Computed values

With GGA-PBE, we obtain for InGaAl2N4 (P3m1, no. 156) a lattice parameter a of 3.251 Å, a c-axis lattice parameter of 10.66 Å, a ρ of 5.012 g cm⁻³, an average distance from each atom to its closest neighbor of 1.944 Å and a smallest interatomic separation of 1.881 Å.
With GGA-PBE, we obtain for scandium monoselenide (ScSe) (I4/mmm, no. 139) (under -1.6% of biaxial strain in the (001) plane) a lattice parameter a of 3.810 Å and a c-axis lattice parameter of 5.499 Å.
With r²SCAN, we obtain for WTi7N8 (P-3m1, no. 164) a lattice parameter a of 5.895 Å and a c-axis lattice parameter of 5.258 Å.
With GGA-PBEsol, we obtain for gallium substituting for germanium in ordered Si0.5Ge0.5O2 (Cmmm, no. 65) (under -2.25% of biaxial strain in the (001) plane ({001} on the underlying tetragonal axes), 12.5% Ga) a lattice parameter a of 5.926 Å, a b-axis lattice constant of 5.991 Å, a c-axis lattice parameter of 2.831 Å, an average distance from the impurity site to the 6 nearest atoms of 1.913 Å and a relative change in volume per atom of 0.222 %.